DFT results

Formula; Symmetry; System; Functional; Result
langbeinite-type Cs2Mg2W3O12; -; -; DFT-r2SCAN; theoretical electronic band gap 5.40 eV
Pd2AgH3; Immm, no. 71; -; DFT-r2SCAN; "volumetric mass density 9.67 g/cc; energy above the lowest-energy combination of other phases 67 meV atom⁻¹; cohesive energy per atom 3.03 eV per atom; density of states at the Fermi energy 0.15 per eV per atom"
Sn3O2F2; P-421c, no. 114; -; r²SCAN with independent particles and HSE06's gap, at long wavelengths; "zero-frequency birefringence at the independent-particle level 0.035; static refractive index in the independent-particle approximation 1.94"
Cs2AgYCl6; Fm-3m, no. 225; -; DFT-r2SCAN; electronic dielectric constant 3.03
ThRh2B2; I4/mmm, no. 139; -; DFT-r2SCAN; room-temperature resistivity 14.0 uOhm cm
TlBiSe2; P3m1, no. 156; -; r²SCAN with spin-orbit coupling; bandgap computed using r2SCAN with SOC 0.08 eV
Gd2SnO2Cl4; P-3m1, no. 164; -; r²SCAN+rVV10; volume 22.7 Å³ per atom
Ca3S2Br2; R-3m, no. 166; -; r²SCAN+rVV10; volume 26.5 Å³ per atom
BaSi2B2O8; P-3, no. 147; temperature: 300; DFT-r2SCAN; "largest principal value of the r2SCAN BTE lattice thermal conductivity tensor at 300 K 5.98 W/(m·K); average LTC at 300 K excluding isotope scattering, from r2SCAN Boltzmann transport calculations 4.39 W/(m·K); four-phonon contribution to the total scattering rate of heat-carrying phonons at 300 K (BTE, r2SCAN) 17 %; phonon MFP at 50% of cumulative κ_L at 300 K from the Boltzmann transport equation with r2SCAN 4.2 nm"
LaIrS6; R-3, no. 148; -; DFT-r2SCAN; volume 20.0 Å³ per atom
Li2AgGa; F-43m, no. 216; -; DFT-PBEsol; "ratio of the largest to the smallest principal resistivity 1.00; minimum eigenvalue of the electron-phonon resistivity tensor ρ_e-ph at 300 K 7.82 uOhm cm; resistivity of a square wire of width 8 nm at 300 K 18.5 uOhm cm; electron momentum relaxation time at 300 K (Drude model) 10.7 fs; unscreened plasma energy ħω_p calculated with the PBEsol functional 7.66 eV; ρ_ph(77 K) from Ziman's resistivity formula 1.26 uOhm cm"
KPt2N; P4/mmm, no. 123; -; DFT-r2SCAN; volume 22.2 Å³ per atom